Computed values

VSnS₄ in P2₁/c
functional: OFR2
density of states within about 0.4 eV of the Fermi energy: 0.411 states/eV per atom
spin polarization around the Fermi energy: 33.60 %
largest local spin magnetic moment μ_spin: 1.526 μ_B

Ir₂Si in Fm3̄m, Pb_Si, 1 out of 8
functional: SG4
density of states within about 0.4 eV of the Fermi energy: 0.852 states/eV per atom